Calculated properties

rearranged bare monoclinic HfO2(001) after replacement of 5.7 O/nm² with 2 F each, 1.05 nm² surface cell / r2SCAN+rVV10 (remark: from a provisional projection) / pre-modification mean ICOHP of the back bonds to O that survive, at surface Hf that becomes bonded to 2 added F: -4.90 eV / bond-averaged ICOHP for intact back bonds from surface Hf with 2 added F to neighboring O, after modification: -4.99 eV
initially bare anatase TiO2(101), after replacing 5.2 O per nm² by 2 F each, 1.16 nm² cell / r2SCAN+rVV10 (remark: from a provisional projection) / pre-modification mean ICOHP of the back bonds to O that survive, at surface Ti that becomes bonded to 1 added F: -3.76 eV / bond-averaged ICOHP for intact back bonds from surface Ti with 1 added F to neighboring O, after modification: -4.35 eV
rearranged bare (010)-oriented beta-Ga2O3 surface that has adsorbed 5.1 × 10¹⁴ HCl molecules/cm², 1.37 nm² surface cell / r2SCAN+rVV10 (remark: a rebuilt layer, which a real surface needn't reach; from a provisional projection) / pre-modification mean ICOHP of the back bonds to O that survive, at surface Ga that becomes bonded to 1 added Cl: -4.55 eV / bond-averaged ICOHP for intact back bonds from surface Ga with 1 added Cl to neighboring O, after modification: -5.04 eV
initially bare amorphous Al2O3 surface after substitution of 2 F for each of 0.9 O atoms per nm², 1.11 nm² surface cell / r2SCAN+rVV10 (remark: a rebuilt layer, which a real surface needn't reach; from a provisional projection; one patch of a glass that a learned potential made; the slab may be too thin) / pre-modification mean ICOHP of the back bonds to O that survive, at surface Al that becomes bonded to 1 added F: -5.39 eV / bond-averaged ICOHP for intact back bonds from surface Al with 1 added F to neighboring O, after modification: -5.68 eV
initially clean monoclinic ZrO2(-111) with 3.0 HF per nm² adsorbed, 1.33 nm² surface cell / r2SCAN+rVV10 (remark: a rebuilt layer, which a real surface needn't reach; from a provisional projection) / pre-modification mean ICOHP of the back bonds to O that survive, at surface Zr that becomes bonded to 1 added F: -4.16 eV / bond-averaged ICOHP for intact back bonds from surface Zr with 1 added F to neighboring O, after modification: -3.99 eV
initially bare amorphous InGaZnO4 surface after substitution of 2 Cl for each of 7.7 O atoms per nm², 1.16 nm² surface cell / r2SCAN+rVV10 (remark: a rebuilt layer, which a real surface needn't reach; from a provisional projection; one patch of a glass that a learned potential made) / pre-modification mean ICOHP of the back bonds to O that survive, at surface Zn that becomes bonded to 2 added Cl: -1.78 eV / bond-averaged ICOHP for intact back bonds from surface Zn with 2 added Cl to neighboring O, after modification: -1.73 eV
initially pristine wurtzite ZnO(10-10) with HF adsorbed at 6.0 nm⁻², 1.34 nm² surface cell / r2SCAN+rVV10 (remark: a rebuilt layer, which a real surface needn't reach; from a provisional projection) / pre-modification mean ICOHP of the back bonds to O that survive, at surface Zn that becomes bonded to 1 added F: -2.12 eV / bond-averaged ICOHP for intact back bonds from surface Zn with 1 added F to neighboring O, after modification: -2.07 eV
a-SiO2 with surface OH (rearranged structure) after OH → F exchange at 2.8 sites/nm², 1.45 nm² surface cell / r2SCAN+rVV10 (remark: from a provisional projection; one patch of a glass that a learned potential made) / pre-modification mean ICOHP of the back bonds to O that survive, at surface Si that becomes bonded to 1 added F: -8.85 eV / bond-averaged ICOHP for intact back bonds from surface Si with 1 added F to neighboring O, after modification: -9.02 eV
initially bare bixbyite In2O3(111) surface after replacement of 6.8 O/nm² with F (2 F per O replaced), 1.78 nm² surface cell / r2SCAN+rVV10 (remark: a rebuilt layer, which a real surface needn't reach; from a provisional projection) / pre-modification mean ICOHP of the back bonds to O that survive, at surface In that becomes bonded to 3 added F: -3.42 eV / bond-averaged ICOHP for intact back bonds from surface In with 3 added F to neighboring O, after modification: -3.61 eV
initially bare NiO(100), after replacing 2.9 O per nm² by 2 Cl each, 1.38 nm² cell / r2SCAN+rVV10 (remark: a rebuilt layer, which a real surface needn't reach; from a provisional projection) / bond-averaged ICOHP before surface treatment for the retained back bonds to oxygen of a raised surface nickel atom binding 4 added Cl: -1.80 eV / ICOHP_avg of retained Ni–O back bonds following the modification step (lifted surface Ni coordinated by 4 introduced Cl): -2.09 eV
hydroxylated rutile SnO2(110), with 4.7 terminal OH and 4.7 bridging OH per nm², after adsorbing 0.8 HF per nm², 1.29 nm² cell / r2SCAN+rVV10 (remark: from a provisional projection; sensitive to the slab's thickness) / pre-modification mean ICOHP of the back bonds to O that survive, at surface Sn that becomes bonded to 1 added F: -4.54 eV / bond-averaged ICOHP for intact back bonds from surface Sn with 1 added F to neighboring O, after modification: -4.68 eV